First-principles data

HSE06 gives an As dopant on an Al site in AlN (charge +1, spin 1/2, about Cs symmetry, nucleus: Al with 4 N at 1.87 to 1.89 Å, 1.88 Å from the atom with the most spin, mean of 2 alike) (remark: this charge is never the stable one) a quadrupole coupling constant C_Q(²⁷Al) of -2.88 MHz, an electric field gradient asymmetry parameter of 0.58, a N↑ − N↓ in the atom's Voronoi cell of 0.005 electrons, an atomic s spin population ρ_s (PAW sphere) of -0.001 electrons and a d-orbital spin population in the atom's PAW sphere of 0.002 electrons.
PBEsol on HSE06 geometries gives a vacancy of Al in α-Al2O3 (R-3c) (charge -1, spin 1, about C1 symmetry, nucleus: Al with 6 O at 1.82 to 1.97 Å, 1.93 Å from the atom with the most spin) a quadrupole coupling constant C_Q(²⁷Al) of 3.24 MHz and a N↑ − N↓ in the atom's Voronoi cell of -0.003 electrons.